{"formula": "CdI2-type HfTe2", "case": "substitutional Nb impurity at the Hf site (NbHf), on 1 of 9 sublattice sites", "xc": "r²SCAN+rVV10", "mean density of states in a window of roughly ±0.4 eV centred on E_F [states/eV per atom]": 0.300}
{"formula": "Co2CuSn4", "sg": "R-3m", "case": "(10-11) slab, 3.5-Å-thick slab", "xc": "DFT-PBEsol", "surface formation energy [J/m²]": 1.01}
{"formula": "TaNbVN3", "sg": "P3m1", "xc": "PBEsol+DMFT", "largest persistent d-electron local moment in the paramagnet [μB]": 0.039, "maximum instantaneous local moment of a d shell [μB]": 1.685}
{"formula": "BaO", "sg": "P63/mmc", "case": "(10-10) slab, 15.6-Å-thick slab", "xc": "HSEsol", "EA [eV]": 0.88, "lab value": "BaO (Fm-3m): electron affinity 1 eV (single crystal, approximate value, optical)"}
{"formula": "Ga2SeTe2", "sg": "Cc", "case": "substitutional As impurity at the Se site (AsSe), on 1 of 6 sublattice sites", "xc": "PBEsol+D3", "total spin magnetic moment of the cell [μB]": 0.999, "largest on-site spin moment [μB]": 0.273}
{"formula": "CaAu2In", "sg": "P63/mmc", "xc": "SevenNet-l3i5 (machine-learned potential)", "bulk modulus B [GPa]": 64}
{"formula": "Ti2Ni2Al", "sg": "P4/mbm", "case": "substitutional Co impurity at the Ni site (CoNi), on 1 of 12 sublattice sites", "xc": "DFT-r2SCAN", "lattice parameter a [angstrom]": 6.758, "c lattice constant [angstrom]": 3.012, "average distance from the impurity site to the 9 nearest atoms [angstrom]": 2.507, "ΔV/V (per-atom volumes) [%]": -0.196}
{"formula": "Ba5Bi2O2", "sg": "C2/m", "case": "(010) surface, 5.5 Å film", "xc": "DFT-r2SCAN", "remark": "doubtful: the gap is so narrow that the bands may be crossed or inverted", "computed bandgap energy [eV]": 0.10}
{"formula": "NiCu4", "sg": "I4/m", "xc": "DFT (LDA)", "remark": "doubtful: it includes the strain energy of another functional's geometry", "formation energy from the elements [eV atom⁻¹]": 0.01}
{"formula": "Sr3MnN3", "sg": "P63/m", "case": "(0001) surface, 7.8 Å film", "xc": "DFT-HSE06", "remark": "doubtful: it includes the strain energy of another functional's geometry", "surface formation energy [J/m²]": 0.63}
{"formula": "Ag2Cu3AuI8", "sg": "C2", "xc": "DFT-PBEsol", "formation energy from the elements [eV atom⁻¹]": -0.30}
{"formula": "HfGeSiN4", "sg": "I212121", "case": "neutral Ge-on-Si antisite (GeSi), 28-atom supercell, elemental reference states", "xc": "DFT-HSE06", "remark": "doubtful: it includes the strain energy of another functional's geometry", "energy of formation [eV]": 2.64}
{"formula": "ScGe3", "sg": "Cmcm", "case": "(001) slab, 3.8-Å-thick slab", "xc": "DFT-r2SCAN", "surface formation energy [J/m²]": 0.89}
{"formula": "LaAgCu", "case": "(110)-oriented slab, thickness ≈ 8 Å, indices referred to the ordered cell, Lu substituted for the outermost La", "xc": "DFT-PBEsol", "work function [eV]": 3.06}
{"formula": "CoPTe", "sg": "P213", "case": "(001) slab, 11.5-Å-thick slab", "xc": "mTASK", "EA [eV]": 4.21}
{"formula": "Sn2Pt3S3Se7", "sg": "P3m1", "case": "substitutional Cr impurity at the Sn site (CrSn) (next to 6 Se), on 1 of 6 sublattice sites", "xc": "r²SCAN+rVV10", "mean density of states in a window of roughly ±0.4 eV centred on E_F [states/eV per atom]": 0.169, "spin polarization around the Fermi energy [%]": 9.09, "total spin magnetic moment of the cell [μB]": 2.89, "largest on-site spin moment [μB]": 3.059}
{"formula": "CaPuO4", "sg": "R-3m", "case": "(11-20) slab, 7.7-Å-thick slab", "xc": "PBEsol+U", "computed bandgap energy [eV]": 0.18}
{"formula": "LaSc5Rh4", "sg": "P4/mmm", "xc": "DFT-r2SCAN", "cell volume per atom [Å³ per atom]": 19.2}
{"formula": "TaMo5Ir6", "sg": "Pmm2", "xc": "MACE-MPA-0 (machine-learned potential)", "formation energy from the elements [eV atom⁻¹]": -0.33}
{"formula": "Cu3Au-type VPt3", "xc": "WC", "mean density of states in a window of roughly ±0.4 eV centred on E_F [states/eV per atom]": 1.023, "spin polarization around the Fermi energy [%]": 65.36, "largest on-site spin moment [μB]": 1.402, "lab value": "VPt3 (phase not stated): ordered moment 1 μB (for V, 1.7 K, atomically ordered)"}
{"formula": "Cd2Zn3STe4", "sg": "R3m", "case": "(11-20) slab, 4.3-Å-thick slab", "xc": "DFT-PBEsol", "surface formation energy [J/m²]": 0.19}
{"formula": "ZrPtSe2Te2", "sg": "P-3m1", "case": "neutral Te vacancy, 24-atom cell", "xc": "rVV10", "mean density of states in a window of roughly ±0.4 eV centred on E_F [states/eV per atom]": 0.410}
{"formula": "Ti2NAs", "sg": "R3m", "case": "neutral As-site vacancy (VAs), calculated in a cell of 28 atoms", "xc": "DFT-HSE06", "mean density of states in a window of roughly ±0.4 eV centred on E_F [states/eV per atom]": 0.316}
{"formula": "MgCd2HgTe4", "sg": "P3m1", "case": "(11-20) surface, 9.2 Å film", "xc": "DFT-PBEsol", "surface formation energy [J/m²]": 0.23}